Calculated properties

In$_2$Ni$_4$MnSc [R$\bar{3}$m] | MACE-MPA-0 (machine-learned potential) | stiffness matrix element C44: 29.82 GPa
ordered W$_{0.5}$Mo$_{0.5}$Al$_5$ [P312], (0001) plane strained biaxially by -2% | GGA-PBE | mean atomic volume: 15.0 Å³ per atom
InScY$_6$N$_8$ [P2/m] | GGA-PBE | harmonic mean of the directional hole effective masses: 0.436 m_e
ordered TiSi$_{0.5}$Ge$_{0.5}$ [C2/m] | RPBE | density of electronic states g(E) within roughly 0.2 eV on either side of the Fermi level: 0.519 states/eV per atom
AuHg3 [Pm-3n] | GGA-PBEsol | mean atomic volume: 20.9 Å³ per atom
WZrSi$_4$ [Amm2] | GGA-PBE | ρ$_{calc}$: 6.943 g/cm^3 | mean nearest-neighbor separation: 2.595 angstrom | unit cell dimension a: 3.909 angstrom | b lattice parameter: 3.478 angstrom | c lattice constant: 13.63 angstrom | average distance from the Zr site to its 10 nearest neighbors: 2.804 angstrom
Nb$_2$Al$_2$Sr$_3$BaO$_{12}$ [I4mm] | SevenNet-l3i5 (machine-learned potential) | mean atomic volume: 12.7 Å³ per atom
Ge3Si3N8 [C2] | LDA (remark: doubtful) | harmonic mean of the directional hole effective masses: 1.329 m_e